Computed values

According to r2SCAN+rVV10, C16H32N6NiO14 (#2) has an electron mass (at 6° from the normal to the bc plane) of 5.2 m_e and an electron mass (at 12° from [011]) of 20 m_e. At the r2SCAN+rVV10 level, RbPaSnS4 (Imma) shows an electron mass (along a) of 2.5 m_e, an electron mass (along b) of 6.0 m_e and an electron mass (along c) of 14 m_e. According to r2SCAN+rVV10, In2Se2S (I41md) has an electron mass (in the ab plane) of 0.25 m_e and an electron mass (along c) of 0.28 m_e. According to r2SCAN+U, CaLaFeMoO6 (#7) has an electron mass (at 4° from c) of 3.5 m_e, an electron mass (along b) of 5.3 m_e and an electron mass (at 4° from the normal to the bc plane) of 6.1 m_e. According to r2SCAN+rVV10, Cs2LiCuCl4 (#70) has an electron mass (along b) of 0.40 m_e, an electron mass (along a) of 0.42 m_e and an electron mass (along c) of 0.43 m_e. At the r2SCAN+rVV10 level, TlCaSCl (R3m) shows an electron mass (in the ab plane) of 1.0 m_e and an electron mass (along c) of 1.7 m_e. At the r2SCAN+rVV10 level, Na2AgBi (Cmcm) shows an electron mass (along b) of 0.16 m_e, an electron mass (along a) of 0.26 m_e and an electron mass (along c) of 0.34 m_e. According to r2SCAN+rVV10, Ba2CdZnO2Te2 (P3m1) has an electron mass (in the ab plane) of 0.18 m_e and an electron mass (along c) of 0.41 m_e. At the r2SCAN+rVV10 level, C3H6F3O3SSe2 (P-1) shows an electron mass (at 5° from b) of 0.37 m_e and an electron mass (at 11° from the normal to the bc plane) of 1.7 m_e. According to r2SCAN, Tl2OsF6 (#164) has an electron mass (in the ab plane) of 30 m_e. According to r2SCAN+U+rVV10, CsAgCoCl4 (#11) has an electron mass (at 20° from the normal to the ab plane) of 5.1 m_e, an electron mass (along b) of 9.7 m_e and an electron mass (at 20° from a) of 40 m_e. According to r2SCAN+rVV10, Cd2SeS (#115) has an electron mass (in the ab plane) of 0.13 m_e and an electron mass (along c) of 0.13 m_e. At the r2SCAN+U level, YMoF6 (R-3) shows an electron mass (in the ab plane) of 4.9 m_e and an electron mass (along c) of 9.0 m_e. At the r2SCAN level, K2Al2O3F2 (C2/m) shows an electron mass (at 18° from [10−1]) of 0.50 m_e and an electron mass (across that direction) of 0.51 m_e. According to r2SCAN+rVV10, Na2LiHoCl6 (#146) has an electron mass (in the ab plane) of 3.4 m_e and an electron mass (along c) of 16 m_e. At the r2SCAN+U level, VOF2 (#5) shows an electron mass (along b) of 0.83 m_e and an electron mass (along c) of 2.6 m_e. At the r2SCAN+rVV10 level, YTa6Cl18 (#148) shows an electron mass (in the ab plane) of 41 m_e and an electron mass (along c) of 12 m_e. At the r2SCAN+rVV10 level, CuAl5Te8 (C2) shows an electron mass (at 6° from the normal to the ab plane) of 0.26 m_e and an electron mass (across that direction) of 0.31 m_e. According to r2SCAN, YAl2N3 (Cmc21) has an electron mass (along c) of 0.44 m_e, an electron mass (along b) of 0.58 m_e and an electron mass (along a) of 1.4 m_e. At the r2SCAN+U level, SmBiNi2O6 (#146) shows an electron mass (in the ab plane) of 0.50 m_e and an electron mass (along c) of 0.63 m_e. According to r2SCAN, Ce4HfO10 (#166) has an electron mass (in the ab plane) of 12 m_e. At the r2SCAN+rVV10 level, C16H11N3O2 (#2) shows an electron mass (at 2° from b) of 6.2 m_e and an electron mass (along a) of 19 m_e. According to r2SCAN, Na2HgO2 (#139) has an electron mass (in the ab plane) of 0.47 m_e and an electron mass (along c) of 14 m_e. At the r2SCAN+rVV10 level, CsK2Ag3P2 (R-3m) shows an electron mass (in the ab plane) of 0.25 m_e and an electron mass (along c) of 0.50 m_e.